LiZnN(110)/Cu2O(110); r2SCAN+rVV10 with HSE06 band edges; valence band offset Ev(film) − Ev(substrate) 0.134 eV; conduction band offset Ec(film) − Ec(substrate) 0.0811 eV
SrZrN2(10-14)/GeS(001); r2SCAN+rVV10 with HSE06 band edges; valence band offset Ev(film) − Ev(substrate) -0.853 eV; conduction band offset Ec(film) − Ec(substrate) -1.39 eV
PdF4(010)/ZnO(10-10); r2SCAN+rVV10 with HSE06 band edges; valence band offset Ev(film) − Ev(substrate) -0.815 eV; conduction band offset Ec(film) − Ec(substrate) -0.381 eV
I-42d SiO2(110) on R-3m NaYS2(10-14); r2SCAN+rVV10 with HSE06 band edges; valence band offset Ev(film) − Ev(substrate) -2.96 eV; conduction band offset Ec(film) − Ec(substrate) 1.68 eV
KNdTe2(10-14)/BaSnO3(100); r2SCAN+rVV10 with HSE06 band edges (remark: 4f levels left out); valence band offset Ev(film) − Ev(substrate) 2.70 eV; conduction band offset Ec(film) − Ec(substrate) 1.70 eV
InP(100)/hexagonal MoTe2(0001); r2SCAN+rVV10 with HSE06 band edges; valence band offset Ev(film) − Ev(substrate) 0.228 eV; conduction band offset Ec(film) − Ec(substrate) 0.401 eV
Nd2O2Te(103)/BaSnO3(110); r2SCAN+rVV10 with HSE06 band edges (remark: 4f levels left out); valence band offset Ev(film) − Ev(substrate) 2.65 eV; conduction band offset Ec(film) − Ec(substrate) 2.24 eV
Cmcm InI(010) on Fd-3m Si(100), fit 2; r2SCAN+rVV10 with HSE06 band edges; valence band offset Ev(film) − Ev(substrate) -0.470 eV; conduction band offset Ec(film) − Ec(substrate) -0.169 eV
As2Se3(010)/Au2O3(110); r2SCAN+rVV10 with HSE06 band edges; valence band offset Ev(film) − Ev(substrate) 0.749 eV; conduction band offset Ec(film) − Ec(substrate) 0.213 eV
BiOCl(001)/CdCl2(0001); r2SCAN+rVV10 with HSE06 band edges; valence band offset Ev(film) − Ev(substrate) 0.549 eV; conduction band offset Ec(film) − Ec(substrate) -0.949 eV
Fd-3m Si(110) on Pnma GeSe(001); r2SCAN+rVV10 with HSE06 band edges; valence band offset Ev(film) − Ev(substrate) 0.0652 eV; conduction band offset Ec(film) − Ec(substrate) -0.151 eV
P-4m2 AlInP2(001) [zincblende (100)] on Fm-3m LiF(100); r2SCAN+rVV10 with HSE06 band edges; valence band offset Ev(film) − Ev(substrate) 5.23 eV; conduction band offset Ec(film) − Ec(substrate) -4.43 eV
R-3 MgPdF6(01-12) on P63mc AlN(11-20); r2SCAN+rVV10 with HSE06 band edges; valence band offset Ev(film) − Ev(substrate) -1.85 eV; conduction band offset Ec(film) − Ec(substrate) -3.26 eV
In2O3(100)/CsCuO(100); r2SCAN+rVV10 with HSE06 band edges; valence band offset Ev(film) − Ev(substrate) -2.91 eV; conduction band offset Ec(film) − Ec(substrate) -2.50 eV
LiAlSi(110)/BaSnO3(110); r2SCAN+rVV10 with HSE06 band edges; valence band offset Ev(film) − Ev(substrate) 3.16 eV; conduction band offset Ec(film) − Ec(substrate) 1.04 eV
AgInTe2(001)/CdTe(100), lattice match 2; r2SCAN+rVV10 with HSE06 band edges; valence band offset Ev(film) − Ev(substrate) 0.353 eV; conduction band offset Ec(film) − Ec(substrate) -0.141 eV
CdTe(110)/Ca2PI(10-14); r2SCAN+rVV10 with HSE06 band edges; valence band offset Ev(film) − Ev(substrate) 0.0946 eV; conduction band offset Ec(film) − Ec(substrate) -0.939 eV
PbSe(110)/K2Pt(110); r2SCAN+rVV10 with HSE06 band edges; valence band offset Ev(film) − Ev(substrate) 1.27 eV; conduction band offset Ec(film) − Ec(substrate) -0.240 eV
SrHCl(001)/LaOS(111), lattice match 2; r2SCAN+rVV10 with HSE06 band edges; valence band offset Ev(film) − Ev(substrate) -3.21 eV; conduction band offset Ec(film) − Ec(substrate) -0.682 eV
RbLuS2(0001)/CuGaSe2(101); r2SCAN+rVV10 with HSE06 band edges; valence band offset Ev(film) − Ev(substrate) 1.38 eV; conduction band offset Ec(film) − Ec(substrate) 3.25 eV
trigonal GeO2(01-11)/Bi4Ge3O12(100), lattice match 2; r2SCAN+rVV10 with HSE06 band edges; valence band offset Ev(film) − Ev(substrate) -2.34 eV; conduction band offset Ec(film) − Ec(substrate) -1.49 eV
FeSi(110)/Cu2ZnSiTe4(110), lattice match 2; r2SCAN+rVV10 with HSE06 band edges; valence band offset Ev(film) − Ev(substrate) -0.524 eV; conduction band offset Ec(film) − Ec(substrate) 0.0537 eV
HfSe3(001)/Ca2Ta2O7(110); r2SCAN+rVV10 with HSE06 band edges; valence band offset Ev(film) − Ev(substrate) 0.178 eV; conduction band offset Ec(film) − Ec(substrate) -2.71 eV
BaZnOS(010)/monoclinic BiVO4(11-1); r2SCAN+rVV10 with HSE06 band edges; valence band offset Ev(film) − Ev(substrate) 1.15 eV; conduction band offset Ec(film) − Ec(substrate) 1.39 eV